Simulation summary

FeRuCo16 (space group C2/m); HSE06; calculated bandgap 0.00 eV